Relaxed structures from a DFT study of the aqueous cleavage of the Si-H bond of SiH(GeH3)(OH)-H (a cluster model of SiGe) by OH⁻; 3 further explicit waters

They can include metastable forms and fragments. Learned potentials proposed many of the starting structures.

The reactants' complex (1 Ge, 13 H, 5 O and 1 Si atoms, charge -1, singlet), relaxed in B3LYP-D4 in a continuum of water:
20
pbc="F F F"
O -0.124 0.457 -0.572
Si 0.407 1.816 0.118
Ge 1.866 1.362 1.973
H -0.705 2.671 0.642
O 0.456 -1.856 0.568
O -2.239 -2.595 0.23
O -2.68 -0.058 -0.902
O 0.791 -0.336 -2.933
H -2.835 -0.081 -1.858
H 1.173 2.688 -0.829
H 3.164 0.638 1.538
H 1.197 0.448 3.03
H 2.308 2.647 2.718
H 0.686 -1.659 1.489
H 0.265 -0.959 0.155
H -1.283 -2.45 0.412
H -1.707 0.183 -0.8
H -2.507 -1.748 -0.193
H 0.464 -0.032 -2.036
H 1.303 -1.136 -2.748

The products' complex (1 Ge, 13 H, 5 O and 1 Si atoms, charge -1, singlet), relaxed in B3LYP-D4 in a continuum of water:
20
pbc="F F F"
O -0.528 -1.072 1.33
Si -1.652 -0.051 0.827
Ge -1.38 0.37 -1.533
H 2.561 -0.608 -1.757
O -1.631 1.435 1.589
O 1.87 -0.007 1.356
O 0.126 -3.038 -0.342
O 0.886 2.532 1.284
H -0.131 -2.302 0.289
H -3.047 -0.526 1.075
H -0.112 1.212 -1.831
H -1.224 -0.925 -2.375
H -2.558 1.148 -2.178
H -0.775 1.925 1.504
H 0.963 -0.456 1.344
H 2.279 -0.255 0.513
H 2.155 -1.214 -1.538
H -0.132 -2.701 -1.212
H 0.983 2.879 0.384
H 1.347 1.652 1.27

An intermediate (1 Ge, 13 H, 5 O and 1 Si atoms, charge -1, singlet), relaxed in B3LYP-D4 in a continuum of water:
20
pbc="F F F"
O -0.122 -0.797 -0.372
Si 1.217 0.207 -0.081
Ge 2.639 -1.045 -1.938
H 2.318 -0.189 0.843
O -1.343 -0.393 2.857
O -2.836 -0.367 -0.43
O -2.07 2.262 0.313
O 0.259 1.031 1.167
H -2.179 -0.468 2.374
H 1.462 1.43 -0.897
H 3.071 -2.56 -1.825
H 4.064 -0.363 -1.968
H 2.284 -0.987 -3.477
H 0.041 -1.457 -1.061
H -1.867 -0.554 -0.367
H -3.238 -0.885 0.283
H -2.531 1.442 0.038
H -1.204 1.912 0.628
H -0.752 0.11 2.242
H 0.786 1.67 1.669

An intermediate (1 Ge, 13 H, 5 O and 1 Si atoms, charge -1, singlet), relaxed in B3LYP-D4 in a continuum of water:
20
pbc="F F F"
O 0.914 -1.669 -1.728
Si -0.68 -1.545 -1.309
Ge -1.392 0.717 -1.675
H -0.5 -0.645 2.077
O -1.002 -2.038 0.221
O 2.368 0.364 -0.713
O -1.312 1.735 2.065
O 1.92 -0.209 1.89
H 1.508 -0.942 -1.394
H -1.392 -2.485 -2.208
H -2.821 0.983 -1.151
H -0.456 1.738 -0.985
H -1.389 1.064 -3.182
H -0.78 -1.417 1.022
H 1.848 1.156 -0.924
H 2.223 0.22 0.26
H -1.099 2.06 1.177
H -0.991 0.787 2.057
H 0.927 -0.383 1.986
H 2.106 0.509 2.515
